First-principles data

Q: What does PBEsol give for GaInPAs [P3m1]?
A: The energy of formation is -0.25 eV/atom.

Q: What does PBE give for ordered Al0.5In1.5O3 [R3]?
A: The energy of formation is -1.88 eV/atom.

Q: What does LDA give for ordered Hf0.5Ti0.5N [P-3m1] (remark: doubtful: it includes the strain energy of another functional's geometry)?
A: The energy of formation is -1.85 eV/atom.

Q: What does revPBE+D3(BJ) give for chalcopyrite MgGeP2?
A: The energy of formation is -0.28 eV/atom.

Task: estimate the r2SCAN result for CdHgS2 [P3m1] (remark: doubtful: it includes the strain energy of another functional's geometry).
Answer: energy of formation -0.52 eV/atom

Task: estimate the LDA result for Al3CoTaTi [Amm2] (remark: doubtful: it includes the strain energy of another functional's geometry).
Answer: energy of formation -0.33 eV/atom

Q: What does MACE-MPA-0 (machine-learned potential) give for Co5Cu [P-62m]?
A: The energy of formation is 0.07 eV/atom.

Q: What does r²SCAN+SOC give for Ti2ZrMoHfN5 [Cm] (remark: doubtful: it includes the strain energy of another functional's geometry)?
A: The energy of formation is -1.59 eV/atom.

Q: What does PBE+D3 give for hexagonal GaP (remark: doubtful: it includes the strain energy of another functional's geometry)?
A: The energy of formation is -0.42 eV/atom.
In the lab, GaP (sphalerite, F-43m) shows a formation enthalpy of -24.8 kcal/mol (298 K, from cell with red phosphorus, emf).

Task: estimate the r²SCAN+D3(BJ) result for ordered In0.5Ga0.5Se [R3m] (remark: doubtful: it includes the strain energy of another functional's geometry).
Answer: energy of formation -0.64 eV/atom

Q: What does SCAN give for TaSbNbVO10 [Pm] (remark: doubtful: it includes the strain energy of another functional's geometry)?
A: The energy of formation is -2.31 eV/atom.

Task: estimate the rev-vdW-DF2 result for SnTiHf4S12 [P-1].
Answer: energy of formation -1.44 eV/atom

Task: estimate the PET-OMat-S (machine-learned potential) result for rock salt AlAs.
Answer: energy of formation -0.19 eV/atom
Experiment gives AlAs (F-43m) a formation enthalpy of -29 kcal/mol.

Task: estimate the vdW-DF result for PdPtSi2 [Pmn21].
Answer: energy of formation -0.43 eV/atom

Task: estimate the MACE-MPA-0 (machine-learned potential) result for NbScO4 [C2/c].
Answer: energy of formation -3.14 eV/atom

Q: What does PBE give for TiIn2MgN4 [P-6m2]?
A: The energy of formation is -0.37 eV/atom.